[transition-state theory on HSE06-D3(BJ)//r²SCAN+rVV10] non-crystalline HfO₂ with 6.7 surface OH groups per square nanometer, reaction [C3H4F3S]* + Hf(NMe2)4 → NMe2* + [C3H4F3S]Hf(NMe2)3 (Hf(NMe2)4 = tetrakis(dimethylamido)hafnium) at a full inhibitor layer of CF3C2H4SH (bound by CF3C2H4SH + OH* → C3H4SF3* + H2O; 3.3 per nm²), surface cell area 1.19 nm², p = 10 Pa (remark: not checked against measurements; from a constrained structure, not a true saddle; one patch of a glass that a learned potential made; with estimated vibrations): log10 of the rate constant of the reaction from the adsorbed state in s⁻¹ (250 °C) = -11.7